Calculated properties

When a pair made of hydrogen in an interstitial position and a vacancy on the nitrogen sublattice in h-BN (at the measured lattice, charge +1, spin 1/2, about Cs symmetry, nucleus: B with 3 N at 1.44 to 1.49 Å, 2.43 Å from the atom with the most spin, mean of 2 alike) is calculated with hybrid DFT (HSE06) (remark: this charge is never the stable one; in a test radical the isotropic part was over 25% off the all-electron value), the isotropic ¹¹B hyperfine coupling a is 6.62 MHz and the axial ¹¹B hyperfine coupling b (A∥ = a + 2b) is 0.89 MHz.